r²SCAN gives an ordered alloy with Ga on 1 of 4 In sites in InP (F-43m) (neutral In3GaP4 cell of symmetry P-43m, in tension along [111], other stresses relaxed) a length of the most stretched Ga–P bond at 12.5% tensile strain of 2.717 Å, a length of the most stretched Ga–P bond at 13.2% tensile strain of 2.795 Å, a length of the most stretched Ga–P bond at 14.1% tensile strain of 2.874 Å, a length of the most stretched Ga–P bond at 14.6% tensile strain of 2.918 Å, a length of the most stretched Ga–P bond at 14.8% tensile strain of 2.987 Å and a length of the most stretched Ga–P bond at 15% tensile strain of 3.032 Å.